Calculated properties

- tetragonal Fe₃Ge (No. 139), (213) slab: r2SCAN+rVV10 WF 4.37 eV
- Be4SnS4 (Pm): r2SCAN+rVV10 V/N 16.2 Å^3/atom
- orthorhombic Na₇O₆V (No. 33): r²SCAN theoretical energy band gap 2.34 eV
- rhombohedral NaSbTe₂ (No. 166): an optimally tuned hybrid (PBE-based) tuned percentage of short-range HF exchange 21.6 %, ⟨r²⟩ − ⟨r⟩² of the Wannier function used for tuning 4.68 Å²
- Ru3Rh (P63/mmc): PBEsol mass density 12.58 g/cm^3, DOS at E_F 0.86 per eV per atom
- orthorhombic N₄TaTbTi (No. 61): r²SCAN V/N 11.5 Å^3/atom
- tetragonal Al₄CoFe₃ (No. 139): r²SCAN mass density 5.67 g/cm^3, E_hull (compound itself excluded from the hull) 34 meV/atom, cohesive energy 4.42 eV per atom, DOS at E_F 0.20 per eV per atom
- orthorhombic FeIn₄Si₅ (No. 25): r²SCAN formation enthalpy -0.01 eV per atom